First-principles data

With rev-vdW-DF2//r2SCAN+rVV10, we obtain for the etch step (*Si)SiF3 → *SiF + SiF2(g) (SiF2 leaving; once the site has reacted with 2 HF) on (2×1)-reconstructed Si(100) carrying one H on every dimer atom (cell area 1.18 nm²) (remark: r2SCAN+rVV10 missed its lab check on barriers) an activation barrier of 1.91 eV, a reverse barrier (from the adsorbed products) of 0.39 eV and an overall barrier (largest rise from any state to a later one, desorption included) of 1.91 eV.
With RPBE//r2SCAN+rVV10, we obtain for the reaction H* + H* → H2(g) (recombinative desorption) at the two atoms of one dimer (Ge-H and Ge-H) on H-covered Ge0.875Sn0.125(001)-2×1, strained to the lattice of Ge (−1.9%) (2.56 nm² cell) (remark: r2SCAN+rVV10 missed its lab check on barriers; one random arrangement of the alloy) an activation barrier of 1.85 eV and a reverse barrier (from the adsorbed products) of 1.13 eV.
With r2SCAN+rVV10, we obtain for the reaction Sr-O + H2O → Sr-OH + H-O of one molecule with one Sr-O bond in SrTiO$_3$ (amorphous) (one Sr–O bond (2.63 Å, chosen for a low saddle-point energy), Sr under attack 7-fold coordinated by O, leaving O shared by 1 Ti and 3 Sr at 90°, 118° and 145° to the bond) (remark: barely checked against measurements; a learned potential made the glass; other bonds change too; probably about 0.2 eV too low, to judge by coupled cluster on molecules; the search is unsure in glasses with a metal; next to no barrier is left with zero-point energy; the attacked bond doesn't fully break) an activation barrier (from the molecule's lowest state beside the bond) of 0.03 eV.
With HSE06-D3(BJ)//r2SCAN+rVV10, we obtain for the reaction Si-H* + BuSH → Si-SBu* + H2 (BuSH = butanethiol) on SiO$_2$(101) (α-cristobalite, 4.9 Si-H/nm²) (supercell area of 1.63 nm²) (remark: r2SCAN+rVV10 missed its lab check on barriers) an activation barrier (from the adsorbed state) of 2.02 eV and a transition-state energy (relative to the separated reactants) of 1.53 eV.
With RPBE//r2SCAN+rVV10, we obtain for the reaction HfCl4 → HfCl3* + Cl* (dissociative adsorption) on bare rutile TiO2(110) (1.15 nm² cell) (remark: r2SCAN+rVV10 missed its lab check on barriers; sensitive to the slab's thickness) an activation barrier (from the adsorbed state) of -0.27 eV, a transition-state energy (relative to the separated reactants) of -0.21 eV, a reverse barrier of 0.01 eV and an overall barrier (largest rise from any state to a later one) of 0.05 eV.
Calculations on the reaction PCl3 → PCl2* + Cl* (opening one of the surface's Si-Ge bonds) on Si0.5Ge0.5(100)-(2×1), with one Cl on each dimer atom (1.22 nm² cell) with r2SCAN+rVV10 (remark: this method missed its lab check on barriers; one random arrangement of the alloy) yield an activation barrier (from the adsorbed state) of 2.06 eV and a transition-state energy (relative to the separated reactants) of 1.75 eV.
Calculations on the reaction H* + H* → H2(g) (recombinative desorption) at two bonded surface atoms (Al-H and N-H) on otherwise clean AlN(10$\bar{1}$0) surface (surface supercell of 1.23 nm²) with HSE06-D3(BJ)//r2SCAN+rVV10 (remark: r2SCAN+rVV10 missed its lab check on barriers) yield an activation barrier of 1.94 eV and a reverse barrier (from the adsorbed products) of 0.44 eV.
With r2SCAN+rVV10, we obtain for the reaction Ge2H6(g) → GeH3* + GeH3* (dissociative adsorption; GeH3 goes to the Si atom and GeH3 to the C atom) at the two atoms of one dimer (bare Si and bare C) on Si(001)-(2×1):H surface, apart from the reacting sites (surface supercell of 2.36 nm²) (remark: this method missed its lab check on barriers) an activation barrier (from the adsorbed state) of 0.57 eV, a transition-state energy (relative to the separated reactants) of 0.18 eV and an overall barrier (largest rise from any state to a later one) of 0.57 eV.